Simulation summary

zinc-blende CdSe (F-43m) by r2SCAN+D3(BJ) -> direction-averaged hole mass mh (harmonic mean) 0.234 m0; vs measured: CdSe (P63mc): hole mass = 0.6 m_e